Ga3B2Bi5 in I-4m2 | GGA-PBEsol | lowest zone-centre optic mode frequency (negative when imaginary) 26.96 1/cm